DFT results

We ran transition-state theory on optB88-vdW//r²SCAN+rVV10 on the reaction [C4H9S]* + SiH3(NSi2H6) → NSi2H6* + [C4H9S]SiH3 at a full inhibitor layer of butanethiol (bound by BuSH → C4H9S* + ½ H2; 6.1 per nm²) on bare Cu(111) surface (1.48 nm² supercell, gas pressure 10 Pa) (remark: not checked against measurements; a surface atom is drawn up, over an unknown barrier; from a constrained structure, not a true saddle; with estimated vibrations) and found that its log10 of the rate constant of the reaction from the adsorbed state in s⁻¹ (250 °C) is -39.2.
We ran transition-state theory on HSE06-D3(BJ)//r²SCAN+rVV10 on the reaction O-H* + HfCl4 → O-HfCl3* + HCl at a full inhibitor layer of acetylacetone (enol) (bound by Hacac + OH* → C5H7O2* + H2O; 3.3 per nm²) on a-HfO₂ with an OH site density of 6.7 sites/nm² (1.19 nm² supercell, gas pressure 10 Pa) (remark: not checked against measurements; from a constrained structure, not a true saddle; one patch of a glass that a learned potential made; the inhibitors move aside, over an unknown barrier; the top may be a constrained point on the way into the layer; with estimated vibrations) and found that its log10 of the net rate per site in s⁻¹, ignoring competing reactions (150 °C) is 0.9, its log10 of the net rate per site in s⁻¹, ignoring competing reactions (250 °C) is 0.5 and its log10 of the net rate per site in s⁻¹, ignoring competing reactions (350 °C) is 0.2.
When the reaction O-H* + Cu(hfac)2 → O-Cu(hfac)* + Hhfac (Cu(hfac)2 = bis(hexafluoroacetylacetonato)copper) on a-SiO₂ with an OH site density of 4.1 sites/nm² (2.90 nm² supercell, gas pressure 10 Pa) is calculated with transition-state theory on rev-vdW-DF2//r²SCAN+rVV10 (remark: this method missed its lab check on sticking probabilities; one patch of a glass that a learned potential made; the slab has a lower form), the log10 of the net rate per site in s⁻¹, ignoring competing reactions (150 °C) is -0.6, the log10 of the net rate per site in s⁻¹, ignoring competing reactions (250 °C) is -0.9, the log10 of the net rate per site in s⁻¹, ignoring competing reactions (350 °C) is -1.1 and the log10 of the net rate per site in s⁻¹, ignoring competing reactions (450 °C) is -1.3.
When the reaction [C4H9S]* + CCTBA → [C4H9S]Co2(CO)5(C6H10)* + CO (CCTBA = dicobalt hexacarbonyl tert-butylacetylene) at a full inhibitor layer of butanethiol (bound by BuSH → C4H9S* + ½ H2; 5.6 per nm²) on bare TiN(100) (1.78 nm² cell) is calculated with optB88-vdW//r²SCAN+rVV10 (remark: not checked against measurements; from a constrained structure, not a true saddle; the reference layer relaxed to a lower form), the transition-state energy (relative to the separated reactants) is 5.51 eV.
We ran rev-vdW-DF2//r²SCAN+rVV10 on the reaction HfCp2Me2 → C12H15Hf* + H* (by C-H scission; HfCp2Me2 = bis(cyclopentadienyl)dimethylhafnium) at a full inhibitor layer of acetic acid (bound by AcOH → C2H3O2* + ½ H2; 7.6 per nm²) on bare Ru(0001) (1.57 nm² cell) (remark: not checked against measurements; a surface atom is drawn up, over an unknown barrier; from a constrained structure, not a true saddle; the inhibitors move aside, over an unknown barrier) and found that its transition-state energy (relative to the separated reactants) is 5.70 eV, its activation barrier (from the adsorbed state) is 6.11 eV and its shift of the transition-state energy by the inhibitor (inhibited less uninhibited surface, each at its best site) is 6.74 eV.
When the reaction Mo(C6H6)2 → C12H11Mo* + H* (by C-H scission) at a full inhibitor layer of acetylacetone (enol) (bound by Hacac → C5H7O2* + ½ H2; 2.7 per nm²) on bare W(110) surface (1.48 nm² supercell, gas pressure 10 Pa) is calculated with transition-state theory on optB88-vdW//r²SCAN+rVV10 (remark: not checked against measurements; an unconfirmed saddle; the top may be a constrained point on the way into the layer; with estimated vibrations), the log10 of the rate constant of the reaction from the adsorbed state in s⁻¹ (250 °C) is -17.1.